crystal & space group & case & method & remark & result \\
\hline
Hf6ZrTiN2 & P4/mmm & P4/mmm order with 67% unlike pairs & HSE06 & - & electronic density of states near the Fermi level (within about 0.4 eV) 0.705 states/eV per atom \\
Sr2Y4Au4ZnAgIn6 & Imm2 & - & HISS & - & theoretical band gap 0.00 eV \\
Sc5Pt4Li & P4/mmm & (001) in-plane biaxial strain of -2.4%, no out-of-plane cell relaxation & PET-OMAD-S (machine-learned potential) & - & E_strain 15.00 meV atom⁻¹; mean biaxial stress (tension positive) -5.911 GPa \\
ZnIrBr6 & R-3 & - & SevenNet-l3i5 (machine-learned potential) & - & C44 10.93 GPa; Poisson's ratio ν_H in the Hill approximation 0.308; longitudinal sound speed in the polycrystalline material 2.643 km s⁻¹; isotropic aggregate V_S 1.391 km s⁻¹; elastic-constant Debye temperature T_D 156.2 K \\
CrIn2Se2S2 & Imma & magnetic moments reversed on every other (110) plane & LDA & - & net magnetic moment μ 0.00 μB/atom \\
TiWCo5Pt & Pmm2 & - & LDA & - & electronic density of states near the Fermi level (within about 0.2 eV) 0.923 states/eV per atom \\
SrHOI & P6_3mc & - & r2SCAN & - & harmonic mean of the directional hole effective masses 0.889 m0 \\
Co3RuAg6Cu6 & Pm & +1% axial strain along [100] at fixed cross-section & r2SCAN & - & electronic density of states near the Fermi level (within about 0.4 eV) 0.486 states/eV per atom; spin polarization P close to the Fermi level -30.10 %; maximum site-projected spin moment 2.057 μ_B \\
Ga2Al2NP3 & P3m1 & - & r2SCAN & - & harmonic mean of the directional hole effective masses 0.342 m0 \\
InAlB2N4 & I-42m & - & PBEsol & - & V/N 9.0 Å³ per atom \\
SrAu2GeS2Se2 & C2 & - & HSE06 & - & V/N 26.7 Å³ per atom \\
VWIr10 & Imm2 & - & PET-OMat-S (machine-learned potential) & - & V/N 14.5 Å³ per atom \\
C22H15F2O6P & P1 & - & MGGAC & doubtful & electron effective mass 7.24 m0 \\
Sc2AsS & R-3m & - & MACE-MPA-0 (machine-learned potential) & - & formation energy from the elements -1.64 eV per atom \\
RbLaS2 & P6_3/mmc & - & PBEsol & - & density 4.032 g cm⁻³; average nearest-neighbor distance 3.000 Å; lattice parameter a 4.258 Å; c-axis length 15.13 Å; mean bond length between the La site and its 6 nearest neighbours 2.883 Å \\
NaHSe & P4/nmm & - & BEEF-vdW & doubtful: it relaxed to a cell whose proportions differ from the given one's by over 8% & V/N 25.6 Å³ per atom \\